DFT results

Task: estimate the DFT-HSE06 result for a neutral Bi vacancy in CsNa2Bi [P-3m1] (32-atom cell, from the pure elements) (remark: doubtful: it includes the strain energy of another functional's geometry).
Answer: E$_{form}$ 2.52 eV

Q: What does DFT-PBEsol give for Ag1 Cu1 Zn2(100) [I-4m2, #119] (film 3.7 angstroms in thickness)?
A: The vacuum work function is 4.34 eV.

Task: estimate the r2SCAN-L result for Rh substituting for Ru in RuO2 [Pa-3] (1 in 8).
Answer: N(E) within ~0.4 eV of E$_F$ 0.501 states/eV per atom

Q: What does r2SCAN+rVV10 give for Ag1 Sc1 Y2(110) [P4/mmm, #123] (film 4.9 angstroms in thickness)?
A: The N(E) within ~0.2 eV of E$_F$ is 1.476 states/eV per atom.

Q: What does DFT-HSE06 give for Ga at the Zn position in ordered Hg$_{0.6}$Zn$_{0.4}$Te [Cm, #8] (1 out of 6)?
A: The calculated largest energy gap near the Fermi level is 0.405 eV and the calculated occupied-unoccupied gap is 0.000 eV.

Task: estimate the DFT-r2SCAN result for I at the S position (site 4 of 4) in 8H-ZnS [P6$_3$mc, #186] (x_I = 12.5%) (remark: doubtful: the moment doesn't fit the electron count, so bands are partly filled on this k-mesh).
Answer: total magnetic moment per cell 0.817 Bohr magnetons and largest single-site spin moment (m$_{max}$) 0.209 Bohr magnetons

Task: estimate the HSE03 result for Ir5 Ta1(010) [Cmmm, #65] (film 11.6 angstroms in thickness).
Answer: vacuum work function 5.01 eV

Q: What does vdW-DF give for neutral C in an interstitial position in Al4 Mo2 Sc1 [I4/mmm, #139] (28-atom host supercell, chemical potentials taken from the elemental phases) (remark: doubtful: it includes the strain energy of another functional's geometry)?
A: The E$_{form}$ is 1.32 eV.

Q: What does DFT-PBEsol give for Mg2Y3Sc [P4/mmm]?
A: The N(E) within ~0.2 eV of E$_F$ is 1.454 states/eV per atom, the modulus of rigidity (Hill average) is 20.59 GPa, the polycrystalline Young's modulus (Hill) is 53.33 GPa, the single-crystal elastic constant C11 is 63.39 GPa, the single-crystal elastic constant C12 is 32.74 GPa and the single-crystal elastic constant C13 is 39.49 GPa.

Task: estimate the r2SCAN+D3(BJ)-ATM result for K2 O4 Pt1 Rb1(100) [I-4m2, #119] (film 9.5 angstroms in thickness).
Answer: N(E) within ~0.2 eV of E$_F$ 1.414 states/eV per atom

Task: estimate the DFT-HSE06 result for the (110) surface of CV2 [Pbcn] (10.6 Å film) (remark: doubtful: it includes the strain energy of another functional's geometry).
Answer: surface energy γ 3.45 J/m^2

Task: estimate the OFR2 result for a neutral Te self-interstitial in Cd2 Hg1 Te4 Zn1 [P-42m, #111] (periodic cell with 32 atoms).
Answer: calculated largest energy gap near the Fermi level 0.308 eV and calculated occupied-unoccupied gap 0.308 eV

Q: What does r2SCAN+rVV10 give for orthorhombic perovskite BaTiO$_3$?
A: The calculated largest energy gap near the Fermi level is 2.566 eV and the calculated occupied-unoccupied gap is 2.566 eV.
In the lab, BaTiO3 (perovskite, P4mm) shows a band gap of 3.3 eV (approximate).

Q: What does DFT-r2SCAN give for Ta substituting for Hf in HfGe2 [P3212] (1 in 9)?
A: The N(E) within ~0.4 eV of E$_F$ is 0.317 states/eV per atom.

Q: What does DFT-PBEsol give for Bi1 In1 Mg2(100) [Pmmn, #59] (film 10.5 angstroms in thickness)?
A: The surface energy γ is 0.40 J/m^2.

Q: What does r2SCAN+D3(BJ) give for F substituting for O (2-fold site) in Al5N3O3 [Pmm2] (1 in 12)?
A: The substitution energy is 1.90 eV.